Simulation summary

According to r²SCAN, an ordered alloy with As substituting for 1 of 16 Cu atoms in copper [Fm-3m] (Cu15As (charge state 0, space group Im-3m)) (remark: good to about 1 Å³) has a volume difference from the pure host crystal per arsenic atom of 4.8 Å^3.